## TiSTe (space group #10), 2D sheet, 4 layers
rVV10 results
electronic density of states near the Fermi level (within about 0.2 eV): 0.340 states/eV per atom

## LaIrSbO(100) (space group #129), 10.5 Å film
DFT-HSE06 results
remark: doubtful: it includes the strain energy of another functional's geometry
surface energy: 1.0 J/m^2

## BaSc2O4 (space group #141), lead on the scandium site (Pb_Sc), 1 in 8
r2SCAN+rVV10 results
remark: doubtful
total spin moment per cell: 0.500 μB
largest local spin magnetic moment μ_spin: 0.087 μB

## InGeS3, 2D sheet
DFT-HSE06 results
computed largest gap near E_F: 2.622 eV
computed highest occupied to lowest unoccupied eigenvalue gap: 2.622 eV

## TaMoS2Se2 (space group #26), 2D sheet, 2 layers
r2SCAN+D3(BJ) results
mean nearest-neighbour distance: 2.463 Å
thickness d from the bottommost to the topmost atom: 9.767 Å
average spacing between adjacent layers: 6.351 Å

## ScIn5CN5 (space group #1), far pair
DFT (LDA) results
remark: doubtful: the moment doesn't fit the electron count, so bands are partly filled on this k-mesh
total spin moment per cell: 1.45 μB
largest local spin magnetic moment μ_spin: 0.367 μB

## Tl2MnGeCl6(10-10) (space group #148), 8.3 Å film
HISS results
remark: not the ground state; doubtful: the cells may differ in a second way, such as a distortion that only some of them made, so their differences needn't come from the stated change
computed energy band gap: 4.8 eV

## CoPtAl2 (space group #123)
DFT-r2SCAN results
θ_D from the mean sound velocity: 465.8 K

## Pt3SeS5 (space group Cm), sheet, 1 layer
r2SCAN+D3(BJ) results
computed lowest direct bandgap: 2.000 eV

## ScNi2In (space group #225), hafnium on the scandium site (Hf_Sc), 1 in 8
HISS results
electronic density of states near the Fermi level (within about 0.4 eV): 0.421 states/eV per atom

## SnGe2Si9 (space group Cm), Pb substituting for Sn, 1 in 4
DFT-HSE06 results
remark: doubtful: it includes the strain energy of another functional's geometry
substitutional energy: 0.7 eV

## KCdSbCl6 (space group #149), neutral hydrogen at an interstitial site (H_i), 27-atom cell, from the pure elements
DFT-PBEsol results
energy of formation: 1.5 eV

## MgZnIn4O8 (space group #160), neutral oxygen monovacancy (V_O) (next to 2 In, 1 Mg and 1 Zn), 28-atom cell, from the pure elements
SevenNet-0 (machine-learned potential) results
energy of formation: 4.1 eV

## ScPt4Al3 (space group R-3m)
r2SCAN+rVV10+SOC results
electronic density of states near the Fermi level (within about 0.2 eV): 0.293 states/eV per atom

## Pt5SnSb (space group P4/mmm), neutral Pt vacancy (10-fold site), 28-atom cell, from the pure elements
MACE-MPA-0 (machine-learned potential) results
energy of formation: 0.7 eV

## MgCd2Zn3Te6 (space group #6)
DFT-r2SCAN results
lattice parameter a: 7.740 Å
lattice constant b: 4.457 Å
lattice parameter c: 10.99 Å

## Hf4S3Se5 (space group #156), antimony on the selenium site (Sb_Se) (site 4 of 5), 1 in 20
rVV10 results
remark: doubtful: the moment doesn't fit the electron count, so bands are partly filled on this k-mesh
computed highest occupied to lowest unoccupied eigenvalue gap: 0.000 eV

## Sc3Rh2 (space group P-3m1)
DFT-PBEsol results
electronic density of states near the Fermi level (within about 0.2 eV): 0.739 states/eV per atom
shear modulus (VRH average): 34.02 GPa
isotropic Young's modulus in the Voigt–Reuss–Hill (VRH) scheme: 92.61 GPa
single-crystal elastic constant C11: 154.7 GPa
single-crystal elastic constant C12: 84.41 GPa
single-crystal elastic constant C13: 95.11 GPa

## sodium hexachlorozirconate (space group #148), 2D sheet, 2 layers
rVV10 results
remark: doubtful: the result may have an error that comes from the set-up or the analysis
conduction-band effective mass: 2.60 m_0

## HgZn2SeTe2 (space group #6)
DFT-HSE06 results
computed largest gap near E_F: 0.973 eV
computed highest occupied to lowest unoccupied eigenvalue gap: 0.973 eV

## Co2P2O7 (space group C2/m), Bi substituting for Co, 1 in 6
PBEsol+DMFT results
largest persistent d-electron local moment in the paramagnet: 2.922 μB
max. instantaneous d moment: 2.937 μB

## ScInZnSe3(010) (space group #11), 7.7 Å film
WC results
computed lowest direct bandgap: 1.379 eV

## NiSnSb (space group R-3m), Pb substituting for Sb, 1 in 8
DFT-HSE06 results
remark: doubtful
substitutional energy: 0.3 eV

## orthorhombic perovskite YGaO3, cadmium on the gallium site (Cd_Ga), 1 in 8
DFT-PBEsol results
total spin moment per cell: 1 μB
largest local spin magnetic moment μ_spin: 0.174 μB

## B1 zirconium nitride, rhodium on the zirconium site (Rh_Zr), 1 in 16
BEEF-vdW results
remark: doubtful: it includes the strain energy of another functional's geometry
substitutional energy: 4.3 eV

## Al2BAs3 (space group Imm2), (010) surface, 17.1 Å film
DFT-r2SCAN results
electron affinity χ: 4.0 eV

## Sr2Pt4AlGe3 (space group #115), neutral platinum monovacancy (V_Pt) (site 1 of 3), 30-atom cell
DFT-HSE06 results
electronic density of states near the Fermi level (within about 0.4 eV): 0.406 states/eV per atom

## Sc4TiAs5 (space group #87)
DFT-r2SCAN results
lattice parameter a: 8.544 Å
lattice parameter c: 5.412 Å

## NaAg3ZrSe4 (space group #215)
r2SCAN+rVV10 results
conduction-band effective mass: 0.29 m_0

## BeCd2ZnS4(11-20) (space group #160), 7.7 Å film
DFT-HSE06 results
surface energy: 0.2 J/m^2

## IrRhNi2Al4, (11-20) film, about 8 Å thick ({110} on the underlying cubic axes), with Ag for the outermost Al
DFT-r2SCAN results
computed energy band gap: 0.0 eV

## Al5As4Sb (space group #44)
DFT-r2SCAN results
lattice parameter a: 4.084 Å
lattice constant b: 20.44 Å
lattice parameter c: 5.770 Å